Q: What does one-shot HSE06 on r2SCAN+rVV10 orbitals and geometries give for a free-standing (001) film of 6 cation layers cut from polar orthorhombic (Pca21) HfO2 (polar axis c, 1×2 cell, with 2 × (OH⁻ added on the positive face and H⁺ added on the negative face), doped with 1 Be for Hf and 1 O vacancy per 52 Å² cell, dopants in the outermost cation layer at the polarization's positive face) (remark: not checked against measurements; includes a lasting rearrangement of the host)?
A: The solution energy (taking up wurtzite BeO and giving off monoclinic HfO2) is 0.828 eV per Be.